Calculated properties

orthorhombic SrAg2GeS4 (space group I222)
functional: PET-OMat-S (machine-learned potential)
volume: 23.2 Å^3/atom

tetragonal SrCu2In2 (space group I4/mmm)
functional: r2SCAN
volume: 22.0 Å^3/atom

Fe2RuAl3 (space group P4/mmm)
functional: r2SCAN
remark: doubtful: it relaxed to a cell whose proportions differ from the given one's by over 8%
volume: 12.8 Å^3/atom

InGaS2Se (space group Cmc21), -1.5% uniaxial strain along [010]
functional: SevenNet-0+D3(BJ) (machine-learned potential)
volume: 23.0 Å^3/atom